First-principles data

formula	space group	method	lowest optical phonon frequency at Γ (imaginary shown as negative) [cm^-1]	average electronic part of the relative permittivity	n_∞ (orientational average)	observed
zabuyelite (Li₂CO₃)	C2/c	DFT (PBE)	92.77	2.388	1.545	refractive index = 1.43 (monoclinic, at 589 nm, lower of two listed values)